{"compound": "Sc2TiO5(001) surface", "space_group": "No. 63", "system": "d_slab = 20.0 Å", "method": "DFT-HSE06", "mean nearest-neighbour distance [Å]": 1.945, "extent of the slab's atomic coordinates along the surface normal [Å]": 18.19, "shortest interatomic distance [Å]": 1.733}
{"compound": "α-TiCl3", "space_group": "No. 148", "system": "nanosheet, 2L", "method": "r2SCAN+D3(BJ)", "remark": "doubtful: the cells may be in different spin or electronic states, so their differences needn't come from the stated change", "mean nearest-neighbour distance [Å]": 2.417}
{"compound": "Au6GeBi2(0001) surface", "space_group": "No. 164", "system": "d_slab = 11.6 Å", "method": "DFT-PBEsol", "mean nearest-neighbour distance [Å]": 2.692, "extent of the slab's atomic coordinates along the surface normal [Å]": 9.835, "shortest interatomic distance [Å]": 2.569}
{"compound": "ScZrSe", "system": "(101) film, about 10 Å thick (on the ordered crystal's own axes), with Y for the outermost Sc", "method": "DFT-PBEsol", "mean nearest-neighbour distance [Å]": 2.710, "out-of-plane distance between the outermost atoms [Å]": 9.720, "distance from a substituent to the closest unsubstituted atom of the slab [Å]": 2.760}
{"compound": "Ta5Mn4Rh(101) surface", "space_group": "No. 123", "system": "d_slab = 11.8 Å", "method": "DFT-r2SCAN", "mean nearest-neighbour distance [Å]": 2.619, "extent of the slab's atomic coordinates along the surface normal [Å]": 11.82, "shortest interatomic distance [Å]": 2.495}
{"compound": "Cu2NiO3(010) surface", "space_group": "No. 59", "system": "d_slab = 4.7 Å", "method": "DFT-PBEsol", "remark": "not the ground state", "mean nearest-neighbour distance [Å]": 1.979, "extent of the slab's atomic coordinates along the surface normal [Å]": 2.837, "shortest interatomic distance [Å]": 1.974}
{"compound": "VBiO3", "space_group": "Pnma", "system": "(100) surface, 11.2 Å film", "method": "DFT-r2SCAN", "mean nearest-neighbour distance [Å]": 2.010, "extent of the slab's atomic coordinates along the surface normal [Å]": 10.40, "shortest interatomic distance [Å]": 1.809}
{"compound": "Rb2CaSn2Se4(010) surface", "space_group": "No. 12", "system": "d_slab = 8.3 Å", "method": "DFT-r2SCAN", "mean nearest-neighbour distance [Å]": 2.759, "extent of the slab's atomic coordinates along the surface normal [Å]": 7.172, "shortest interatomic distance [Å]": 2.516}
{"compound": "YGa3Al2(11-20) surface", "space_group": "No. 164", "system": "d_slab = 11.3 Å", "method": "DFT-r2SCAN", "mean nearest-neighbour distance [Å]": 2.714, "extent of the slab's atomic coordinates along the surface normal [Å]": 9.179, "shortest interatomic distance [Å]": 2.583}
{"compound": "La3In2(010) surface", "space_group": "No. 71", "system": "d_slab = 11.1 Å", "method": "DFT-r2SCAN", "mean nearest-neighbour distance [Å]": 3.111, "extent of the slab's atomic coordinates along the surface normal [Å]": 10.21, "shortest interatomic distance [Å]": 2.916}
{"compound": "RuCuGa2(110) surface", "space_group": "No. 123", "system": "d_slab = 4.4 Å", "method": "DFT-r2SCAN", "mean nearest-neighbour distance [Å]": 2.588, "extent of the slab's atomic coordinates along the surface normal [Å]": 2.324, "shortest interatomic distance [Å]": 2.580}
{"compound": "AgSn2Bi", "space_group": "P21/m", "system": "(100) surface, 7.9 Å film", "method": "DFT-PBEsol", "mean nearest-neighbour distance [Å]": 2.902, "extent of the slab's atomic coordinates along the surface normal [Å]": 6.247, "shortest interatomic distance [Å]": 2.850}
{"compound": "Ru4FeGa5(110) surface", "space_group": "No. 123", "system": "d_slab = 8.4 Å", "method": "DFT-PBEsol", "mean nearest-neighbour distance [Å]": 2.521, "extent of the slab's atomic coordinates along the surface normal [Å]": 6.878, "shortest interatomic distance [Å]": 2.450}
{"compound": "V-phase Sc2AlSi2(100) surface", "system": "d_slab = 19.6 Å", "method": "DFT-r2SCAN", "mean nearest-neighbour distance [Å]": 2.549, "extent of the slab's atomic coordinates along the surface normal [Å]": 18.47, "shortest interatomic distance [Å]": 2.343}
{"compound": "PtNi3Si4(010) surface", "space_group": "No. 11", "system": "d_slab = 5.1 Å", "method": "DFT-r2SCAN", "mean nearest-neighbour distance [Å]": 2.253, "extent of the slab's atomic coordinates along the surface normal [Å]": 3.372, "shortest interatomic distance [Å]": 2.208}
{"compound": "Sr2PdIn2Sn4", "space_group": "I4/mmm", "system": "(101) surface, 5.7 Å film", "method": "DFT-r2SCAN", "mean nearest-neighbour distance [Å]": 2.884, "extent of the slab's atomic coordinates along the surface normal [Å]": 3.717, "shortest interatomic distance [Å]": 2.648}